First-principles data

| compound | symmetry | measured | method | enthalpy of formation [eV atom⁻¹] |
|---|---|---|---|---|
| CaNiCo2O6 | Cmcm, no. 63 | - | r²SCAN+rVV10 | -1.74 |
| ZrSn3O8 | Pmn2_1, no. 31 | - | DFT (r2SCAN) | -2.32 |
| iridium monoboride (IrB) | F-43m, no. 216 | - | r²SCAN+rVV10 | 0.06 |
| Ti3Po2O10 | P-1, no. 2 | - | hybrid DFT (HSE06) | -2.26 |
| BeB2O4 | Pc | - | DFT (r2SCAN) | -2.67 |
| NaNbO2 | P6_3/mmc, no. 194 | - | r²SCAN+rVV10 | -2.54 |
| CaPbZrTiO6 | P2_1, no. 4 | - | r²SCANh | -3.05 |
| NbAl2 | I4/mmm, no. 139 | - | DFT-PBEsol | -0.12 |
| Sr5CaPb2O8 | I-42m, no. 121 | - | DFT (r2SCAN) | -2.54 |
| TiGeSi | Cmcm, no. 63 | - | DFT (r2SCAN) | -0.47 |
| MgZn2As2 | P-3m1, no. 164 | - | DFT (r2SCAN) | -0.43 |
| nickel(II) sulfide (NiS) | P2_13, no. 198 | NiS (millerite, R3m): formation enthalpy -82 kJ/mol, or -0.425 eV/atom (298.15 K) | DFT-PBEsol | -0.41 |
| CaLaAgSe2S | Pnma, no. 62 | - | DFT (r2SCAN) | -1.78 |
| Sn3SbTe2 | P-3m1, no. 164 | - | r²SCAN+rVV10 | -0.17 |
| Na4Ba3SrTi4Ta4O24 | Cm | - | r²SCAN+rVV10 | -3.19 |
| Co2O3 | Pbcn | - | DFT (r2SCAN) | -1.28 |
| PdSi3P4 | I-42m | - | DFT (r2SCAN) | -0.25 |
| Au3Sn4 | R-3m, no. 166 | - | DFT (r2SCAN) | -0.10 |
| PaAu2Sn | Fm-3m, no. 225 | - | DFT-PBEsol | -0.42 |
| Sn2Ta2O9 | C2/c, no. 15 | - | DFT (r2SCAN) | -2.52 |
| Cr3CN2 | P-62m, no. 189 | - | DFT (r2SCAN) | -0.36 |
| ZnBeSi2N4 | Pc, no. 7 | - | hybrid DFT (HSE06) | -1.06 |
| K7Cu5Si5H10 | P321, no. 150 | - | hybrid DFT (HSE06) | 0.04 |
| Ba4Ca2NdAgHf8O24 | Pmm2, no. 25 | - | DFT (r2SCAN) | -3.50 |